Simulation summary

Cr3Co4Ge2 (No. 164); PBEsol; aggregate shear-wave velocity VS: 2.930 km s⁻¹; θD^el: 437.7 K
TiSi3O8 (P2/m); PET-OMAD-S (machine-learned potential); volume per atom: 8.5 A^3/atom
SrMg5N2Sb2 (No. 139); PBEsol; volume per atom: 18.2 A^3/atom
LiTl4F5 (No. 87); PBEsol; C13: 22.03 GPa; C33: 46.85 GPa; C44: 16.84 GPa; Poisson's ratio (Voigt–Reuss–Hill average): 0.283; longitudinal sound speed in the polycrystalline material: 2.151 km s⁻¹; aggregate shear-wave velocity VS: 1.183 km s⁻¹
ordered Sn0.75Ge0.25Se (No. 6), -2.25% uniaxial deformation along [010]; LDA; E_strained − E_unstrained: 2.367 meV/atom; uniaxial tensile stress (negative in compression): -1.357 GPa
Ca2Al2Se5 (No. 164), under biaxial strain of +1.5% in the (0001) plane; rVV10; volume per atom: 27.0 A^3/atom
Ti3TeO5 (No. 157); GFN1-xTB (tight binding) (remark: doubtful: it relaxed to a cell whose proportions differ from the given one's by over 8%; without LO-TO splitting); maximum zone-center phonon frequency (no LO-TO splitting): 532 1/cm
ZrPtIn (No. 216); PBEsol (remark: without LO-TO splitting); maximum zone-center phonon frequency (no LO-TO splitting): 176 1/cm